r²SCAN on r²SCAN+rVV10 geometries predicts that a surface Ru atom (bonded to 9 Ru, and to Cl of the adsorbate; level with the adsorbate-free surface's top heavy atom; one of 3 alike) beside reacted HfCp2Cl2 (split into C10H10ClHf (on Ru) and Cl (on Ru)) on clean Ru(0001) (adsorbed at an areal density of 0.99/nm²) (remark: other products may be lower) has a ground-state QTAIM charge of Ru of 0.08 e, a q_Bader(Ru) with the core hole (hole charge included) of -0.21 e and a CLS_max − CLS_min for Ru 3d5/2 over like atoms (initial state) of 0.08 eV.